With r2SCAN, we obtain for TaBeSi [P63/mmc] a cell volume per atom of 13 Å^3/atom.

Calculations on GeMoN2S [P3m1] with HSE06 yield a cell volume per atom of 15 Å^3/atom.